K2PbZrTe4 in P2/m, #10 by r2SCAN+rVV10 -> enthalpy of formation -1.03 eV atom⁻¹
LiOsO4 in P2/c, #13 by r2SCAN -> enthalpy of formation -1.37 eV atom⁻¹
ScFeGe in P-62m, #189 by r2SCAN -> enthalpy of formation -0.57 eV atom⁻¹
Cs2WO4 in C2/m by r2SCAN -> enthalpy of formation -2.38 eV atom⁻¹
AgCoSe2 in C2/m, #12 by r2SCAN -> enthalpy of formation -0.25 eV atom⁻¹
Ca2Ni2P in C2/c, #15 by r2SCAN -> enthalpy of formation -0.59 eV atom⁻¹
CaLaY2Fe in P4/mmm, #123 by r2SCAN -> enthalpy of formation 0.18 eV atom⁻¹
La2ScPd3Ga4 in P-4m2 by r2SCAN -> enthalpy of formation -0.80 eV atom⁻¹